titanium at the coincidence-lattice interface of rhodium (111) with the nitrogen-terminated (111) face of TiN, one solute per 1.00 nm² of interface, lattice-matched at 16:13 surface cells with a 13.9° twist, mismatch strain of -0.4% and -0.4% taken up by TiN; r2SCAN meta-GGA (remark: this method missed its lab check; an idealized interface, with no sites tried inside the TiN; the host has moments that may be an artifact); change in Griffith work of interfacial separation per solute atom (Rice-Wang, negative if embrittling), solute on the rhodium fracture surface 0.91 eV; change in work of separation per area for cleavage that leaves the solute on rhodium 0.15 J/m²
HfF4(100), ligand transfer F* + SiCl2(CH3)2 → Cl* + SiFCl(CH3)2, which hands Cl to a top Hf atom (originally bonded to 6 F), 1.52 nm² cell; transition-state theory on HSE06-D3(BJ)//r²SCAN+rVV10 (remark: r2SCAN+rVV10 missed its lab check on barriers); log10 r (r in s⁻¹ per free site) from the gas phase at 1 Torr, 150 °C -2.4; log10 r (r in s⁻¹ per free site) from the gas phase at 1 Torr, 250 °C -2.0; log10 r (r in s⁻¹ per free site) from the gas phase at 1 Torr, 350 °C -1.7; log10 of the rate constant (s⁻¹) from the adsorbed state at 150 °C 0.0; log10 of the rate constant (s⁻¹) from the adsorbed state at 250 °C 2.3; log10 of the rate constant (s⁻¹) from the adsorbed state at 350 °C 3.8
a-HfO$_{2}$ slab with 6.7 surface OH per nm², reaction [C2H5O]* + HfCp(NMe2)3 → NMe2* + [C2H5O]Hf(C5H5)(NMe2)2 (HfCp(NMe2)3 = (cyclopentadienyl)tris(dimethylamido)hafnium) at a full inhibitor layer of ethanol (bound by EtOH + OH* → C2H5O* + H2O; 5.9 per nm²), less one molecule per cell,, A = 1.19 nm² per cell; r²SCAN+rVV10 (remark: not checked against measurements; one patch of a glass that a learned potential made; other bonds change too; the separated products may be too high); ΔE, separated reactants → separated products 0.26 eV
TiN(111) capped with a complete NH layer in place of the next N layer, butanethiol adsorbed, A = 0.93 nm² per cell; r²SCAN+rVV10 (remark: not checked against measurements); adsorption energy of the intact molecule, negative when bound -0.60 eV
beta-trisilicon tetranitride (No. 176), antisite nitrogen on the silicon sublattice (N$_{\mathrm{Si}}$), charge -2, spin 1/2, about C1 symmetry, nucleus: Si with 4 N at 1.72 to 1.77 Å, 2.8 Å from the atom with the most spin; HSE06 hybrid DFT (remark: the isotropic part lacks core polarization); ²⁹Si a$_{iso}$ -8.11 MHz; ²⁹Si anisotropic hyperfine parameter b (with A∥ = a + 2b) -2.48 MHz
wurtzite AlN co-doped with Mg (8.33% of cation sites) and Hf (8.33% of cation sites), zero stress, one Al$_{40}$Mg$_{4}$Hf$_{4}$N$_{48}$ special quasirandom structure (SQS); r²SCAN+rVV10; √(C$_{33}$^D/ρ) 9.17 km s⁻¹
O_3≡Si• defect near the interface of SiO$_{2}$ on the polar faces of 4H-SiC, 4.6 Å into the amorphous SiO2 from interface 1, the Si face, (0001), of 4H-SiC against SiO2, total charge 0, reaction: Si• + HF → Si-F + H; HSE06 + transition-state theory with a kT/h prefactor (remark: one path at one site in one model; the released atom ends up bonded, not free; an end point may not be fully relaxed; more than one step, with one saddle converged; not checked against measurements); log10(k$_{reverse}$ [s⁻¹]) at 125 °C, incl. ZPE -37.0; log10(k$_{reverse}$ [s⁻¹]) at 400 °C, incl. ZPE -16.4
moly disilicide (No. 139), randomly distributed substitutional P on Si sites, 12.2 defects per 100 lattice sites, i.e. 18% of the Si sublattice; r²SCAN on PBEsol geometries; approximate Mo share of the projected DOS at the Fermi level 72 %; approximate Si share of the projected DOS at the Fermi level 20 %; approximate P share of the projected DOS at the Fermi level 8 %
gas-phase reaction SbH2Ph → SbH + C6H6; ωB97M(2)//PBE0-D3(BJ) (remark: not checked against measurements; the products need a change of spin); single-step barrier height in enthalpy at 298 K 151.0 kJ mol⁻¹
hydrogen-passivated (2×1) reconstruction of the silicon (001) surface, outside the reaction site, reaction SiCl2(g) → SiCl2* (addition to dangling bonds; the Si atom bridges the two sites) at the two atoms of one dimer (bare Ge and bare Ge), A = 2.36 nm² per surface cell; r²SCAN+rVV10 (remark: not checked against measurements); energy change on going from the separated reactants to the product -2.49 eV
bare (10$\bar{1}$0) face of AlN, surface N atom (bonded to 3 Al, and to Al of the adsorbate; level with the adsorbate-free surface's top heavy atom; one of 2 alike) beside reacted AlCl3 (split into AlCl2 (on Al and N) and Cl (on Al)), θ = 1.08 nm⁻²; PBEsol ΔSCF on r²SCAN+rVV10 geometries (remark: its lab check passed, but had no case like this; other products may be lower); N 1s XPS binding energy referred to the vacuum level of the surface before adsorption and calibrated to a single measured peak 401.69 eV; N 1s CLS relative to the substrate component 0.33 eV
a-InGaZnO$_{4}$ cooled at a rate of 270 × 10¹² K/s, O atom (bonded to 2 In and 2 Zn; 3.48 Å from the defect) at interstitial H (charge -1; as a hydroxyl; nearest metals Ga at 2.5 Å, Zn at 2.6 Å, Zn at 2.7 Å, In at 2.7 Å and Zn at 2.8 Å); r2SCAN meta-GGA (remark: such values missed their lab check; a learned potential made the glass; it may ionize in a larger cell; metals trap two of the electrons, and in HSE06 such forms are almost never as stable as charge +1; includes a lasting rearrangement of the glass); ¹⁷O QCC (C_Q) 2.07 MHz; η$_{Q}$ 0.86
pristine p(2×2)-reconstructed Si(100) with buckled dimers, In atom (bonded to 2 Si of the surface) of reacted InCl3 (split into In (on Si) and 3 × Cl (on Si)), θ = 0.85 nm⁻²; HSE06 ΔSCF on r²SCAN+rVV10 geometries (remark: not checked against measurements; other products may be lower; less sure, as electrons probably drifted into a level that the hole pulls down); In 3d5/2 CLS relative to In coordinated to 3 Cl in an isolated InCl$_{3}$ molecule -3.40 eV
α-SiO$_{2}$(0001) (quartz) bearing 9.7 geminal Si-OH groups per nm², ordered monolayer of the silanetriol C12H12O3Si (O-H* + R-Si(OH)3 → O-Si(OH)2R* + H2O, R = biphenyl-4-yl), 2-molecule cell, 3.25 molecules/nm²; r²SCAN+rVV10 on rev-vdW-DF2 geometries (remark: not checked against measurements; the silanes aren't cross-linked); reaction energy per molecule relative to the uncoated surface and gas-phase molecules (negative = favorable) -1.11 eV
gaseous GeF2(OH), name: difluoro(hydroxo)germanium; ωB97M-V without VV10//ωB97X-D3(BJ) (remark: not checked against measurements); rotationally averaged electronic polarisability in the static limit 5.23 Å3
CHCCCHO(ads) on Mo(110); rev-vdW-DF2; adsorbate net charge from Bader charge analysis -2.11 e; adsorption-induced work function shift Δφ for a surface area of 1.12 nm² per adsorbate -0.29 eV; highest adsorbate normal-mode frequency (harmonic approximation) 3041 1/cm